First-principles data

Mg$_{2}$Y/AlN(10-10) Schottky junction; DFT (r2SCAN); interfacial energy γ 1.32 J m⁻²
RuSb/diamond(111) Schottky junction; DFT (r2SCAN); interfacial energy γ 3.69 J m⁻²
Pt/3C-SiC(001) Schottky junction; DFT (r2SCAN); interfacial energy γ -0.36 J m⁻²
ScSb on Ge(001); DFT (r2SCAN); interfacial energy γ 0.23 J m⁻²
ReSi/Si(111) Schottky junction, with Ge segregated at the interface; DFT (r2SCAN); interfacial energy γ 0.85 J m⁻²
HfIr$_{3}$/CdZnTe$_{2}$(001) Schottky junction; DFT (r2SCAN); interfacial energy γ 0.89 J m⁻²
LaOs$_{2}$/3C-SiC(110) Schottky junction; DFT (r2SCAN); interfacial energy γ 1.40 J m⁻²
AuZn on GaN(000-1); DFT (r2SCAN); interfacial energy γ 1.11 J m⁻²